Computed values

Formula & Space group & System & Theory & Remark & Result \\
\hline
amorphous In-Ga-Zn oxide (In:Ga:Zn = 1:3:6) & - & O atom (bonded to 2 Ga and 1 Zn; 3.85 Å from the defect) at an O vacancy (charge 0; the missing O was bonded to 1 Ga and 3 Zn; nearest metals Zn at 1.5 Å, Ga at 1.5 Å, Zn at 2.0 Å, Zn at 2.3 Å and Zn at 3.4 Å) & LAK on r2SCAN geometries & such values missed their lab check; a learned potential made the glass & nuclear quadrupole coupling constant C_Q of ¹⁷O 4.54 MHz \\
reaction Mo((CH3)3CNH)((CH3)3CN)(NH2)* → Mo((CH3)3CNH2)((CH3)3CN)(NH)* on Mo/N-terminated β-Mo2N(001) & - & - & harmonic transition-state theory on rev-vdW-DF2 & this method missed its lab check on barriers & base-10 logarithm of the reverse reaction rate constant in s⁻¹ at 300 °C 7.8 \\
Ru & #194 & free-standing 0.95 nm thick (11-20) film, 7 atomic layers, 300 K, current along [0001] & RPBE on rescaled r2SCAN geometries & not checked against measurements; functionals differ widely on its moments & ballistic electrical conductance per unit width with a rigid -0.2 eV shift of the Fermi level 15.8 G₀/nm; ballistic electrical conductance per unit width with a rigid -0.1 eV shift of the Fermi level 15.3 G₀/nm; ballistic electrical conductance per unit width with a rigid +0.1 eV shift of the Fermi level 13.6 G₀/nm; ballistic electrical conductance per unit width with a rigid +0.2 eV shift of the Fermi level 14.9 G₀/nm \\
the aqueous reaction H2O + Si(OH)2(SiH3)2 → Si(OH)3(SiH3) + SiH4 & - & undissociated molecules at 1 mol/L in pure water, no explicit solvent & DLPNO-CCSD(T)/CBS//B3LYP-D4 plus ωB97M-V/SMD solvation & checked against only a few measurements & Gibbs free energy of reaction at 25 °C -122.5 kJ mol⁻¹ \\
H-terminated Si(111) (one H per surface Si atom) & - & etch step (*Si)GeHF2 + HCl(g) → *SiH + GeHClF2(g) (HCl breaking the last Ge-Si back bond), 1.15 nm² cell & HSE06-D3(BJ)//r2SCAN+rVV10 with a ωB97M-V cluster correction & not checked against measurements & reactant adsorption energy (negative if bound) -0.26 eV; ΔE_rxn with reactants and products at infinite separation -0.11 eV; reaction energy from separated reactants to adsorbed products -0.35 eV; desorption energy E_des of the volatile product 0.24 eV \\
borophosphosilicate glass with three B and two P to 14 Si (modelled as Si28B6P4O75) & - & one Ar atom, at one cell's bottleneck, in a ring of 7 Si, 1 B and 8 O atoms, centred 1.64 Å from the nearest atom of the undisturbed glass, closest contact Ar to B 2.52 Å & r2SCAN on r2SCAN+rVV10 geometries & not checked against measurements; the glass is a bond-switching model & permeation energy barrier ΔE_perm (top of the easiest pathway through the glass, with the free gas as zero) 1.85 eV; diffusion energy barrier ΔE_diff (top of the easiest pathway through the glass, with the lowest-energy site as zero) 1.90 eV \\
amorphous HfO2 with 6.7 OH per nm² & - & dichlorobis(cyclopentadienyl)hafnium adsorbed on a full inhibitor layer of (dimethylamino)trimethylsilane (bound by SiMe3(NMe2) + H* → SiC3H9* + C2H7N; 2.5 per nm²), less one molecule per cell,, 1.19 nm² cell, gas at 10 Pa & transition-state theory on ωB97M-V//r2SCAN+rVV10 & not checked against measurements; one patch of a glass that a learned potential made; with estimated vibrations & log₁₀ of the equilibrium fractional surface coverage of the undissociated molecule at 250 °C, reactions excluded -2.7 \\
activated complex of the bimolecular gas-phase abstraction in which ScCl3 and CH3 react to form ScCl2 and CH3Cl & - & doublet path & ωB97X-D3(BJ) & - & breaking Sc–Cl bond length 2.33 Å; Mayer bond order of the breaking Sc–Cl bond 0.88; length of the forming C–Cl bond 2.11 Å; Mayer bond order of the incipient C···Cl bond 0.49 \\
amorphous form of InGaZnO4 & - & Ga atom (bonded to 4 O; 2.89 Å from the defect) at an O vacancy (charge +2; the missing O was bonded to 2 In, 1 Ga and 1 Zn; nearest metals In at 2.3 Å, In at 2.3 Å, Zn at 2.5 Å, Ga at 2.9 Å and Ga at 3.2 Å) & r2SCAN & not checked against measurements; a learned potential made the glass; without the cell's charged background, about 0.2 eV higher per unit of positive charge; with the core hole its sign may differ & initial-state Ga 1s binding energy relative to the average for gallium in the defect-free film 0.35 eV; initial-state chemical shift of the Ga 1s XPS binding energy from the same atom's defect-free value 0.45 eV \\
gaseous Zn(SiMe3)2⁺ & - & doublet, cation of: bis(trimethylsilyl)zinc & ωB97X-D3(BJ) & - & q_Hirshfeld(Zn) 0.37 e; Hirshfeld charge on each trimethylsilyl ligand 0.32 e; unpaired spin population on zinc from Hirshfeld analysis 0.20; Hirshfeld spin population on each trimethylsilyl ligand 0.40 \\
appearance of O⁺ from gaseous Nb(O)H under electron impact (co-products: NbH + 2 e⁻) & - & - & r2SCAN-D4//ωB97X-D3(BJ) & not checked against measurements & E_th (thermochemical, 0 K) 21.29 eV \\
slab model of the tetragonal Hf0.5Zr0.5O2 (110) surface (P42/nmc, free-standing, 6 cation layers) & - & indexed on a 3.6 × 3.6 × 5.2 Å cell, Hf and Zr in alternate planes, with 2 NH3 taken up on each face per 26 Å² cell & LDA on r2SCAN+rVV10 geometries & not checked against measurements; it may have no barrier to the lower form; sensitive to the arrangement of H; only metastable & magnitude of the vacuum-level step across the film 0.00 eV \\
CH3Cl_ads on rhodium (111) & - & - & detailed balance with unit sticking on optB88-vdW//rev-vdW-DF2 & the same calculation in rev-vdW-DF2 missed its lab check on binding energies & log10 k_des (s⁻¹) at 200 °C 8.9; log10 k_des (s⁻¹) at 300 °C 9.9; log10 k_des (s⁻¹) at 400 °C 10.6 \\
Al0.75Sc0.25N (wurtzite, compensated vacancies, cation sites 4.17% vacant, N sites 4.17% vacant) & - & stress-free, one quasi-random Al34Sc12N46 cell & r2SCAN & the same calculation in r2SCAN+rVV10 missed its lab check & basal-plane high-frequency permittivity ε_∞,11, 3 ∥ c 4.78; ε∞ (E ∥ c) 4.94 \\
anatase TiO2 with 1 In for Ti and 1 Ta for Ti in 8 formula units & - & lowest arrangement found, stress-free & LDA & the same calculation in r2SCAN+rVV10 missed its lab check; these methods wrongly put other TiO2 phases below rutile & total energy referenced to the rutile polymorph -9.7 meV per formula unit \\
GaBr⁺ formation from gas-phase GaHBr (e⁻ + GaHBr → GaBr⁺ + H + 2e⁻) & - & - & B2GP-PLYP-D3(BJ)//ωB97X-D3(BJ) & not checked against measurements & E_th (thermochemical, 0 K) 10.46 eV \\